Calculated properties

At the r²SCAN+rVV10 level, β-TeO3(01-12) deposited on tetragonal AgInS2(101) shows a work of separation of 1.47 J/m², a shortest distance across of 1.58 Å and an interface dipole of 2.38 eV. According to r²SCAN+rVV10, hexagonal InGaO3(0001) deposited on palmierite-type Ba3V2O8(0001) has a work of separation of 0.250 J/m², a shortest distance across of 2.94 Å and an interface dipole of -0.427 eV. At the r²SCAN+rVV10 level, fcc Pt(100) deposited on tetragonal ZrH2(101) shows a work of separation of 4.52 J/m², a shortest distance across of 2.62 Å and a contact potential of 2.00 eV. According to r²SCAN+rVV10, cubic Cu3VS4(110) deposited on pyrochlore La2Zr2O7(110) has a work of separation of 0.830 J/m², a shortest distance across of 1.87 Å and an interface dipole of 0.790 eV. According to r²SCAN+rVV10, tetragonal AlInAs2(112) [zincblende (110)] deposited on cubic Sc2O3(110) has a work of separation of 0.770 J/m², a shortest distance across of 1.75 Å and an interface dipole of 1.84 eV. According to r²SCAN+rVV10, orthorhombic YSi(001) deposited on hexagonal Ru(10-10) has a work of separation of 3.65 J/m², a shortest distance across of 2.38 Å and a contact potential of -1.61 eV. According to r²SCAN+rVV10, trigonal BaMg2P2(10-11) deposited on trigonal BaMg2As2(10-11) has a work of separation of 1.23 J/m², a shortest distance across of 2.61 Å and an interface dipole of -0.151 eV. At the r²SCAN+rVV10 level, tetragonal Ni3P(110) deposited on cubic MgAg(100) shows a work of separation of 2.22 J/m², a shortest distance across of 2.40 Å and a contact potential of 1.39 eV.